The As-C pair (As_{Si}–Cᵢ) in 4H-silicon carbide [P6₃mc] (4H polytype, charge 0, spin 1/2, on the hexagonal site of Si, about Cs symmetry, nucleus: C with 1 C at 1.40 Å, 1 As at 1.77 Å and 3 Si at 1.98 to 2.22 Å, part of the defect and with the most spin) was studied in HSE06, where its isotropic ¹³C hyperfine coupling constant equals 42.2 MHz, its b(¹³C) (where A∥ = a + 2b) equals 45.4 MHz, its ∫(ρ↑ − ρ↓) dV over the atom's Voronoi cell equals 0.485 electrons, its N_s↑ − N_s↓ in the atom's PAW sphere equals 0.014 electrons and its net p-electron spin within the atom's projector augmented-wave sphere equals 0.247 electrons.